DFT results

When Rh2CoZrTi2 (I4mm) is calculated with r²SCAN (remark: doubtful: it includes the strain energy of another functional's geometry), the formation energy is -0.66 eV atom⁻¹.

When a neutral Pt-on-Cu antisite defect (Pt_Cu) in CuPtBa (P-6m2) (24 atoms per supercell, pure elements as reference) is calculated with GGA-PBEsol, the defect formation energy is -0.62 eV.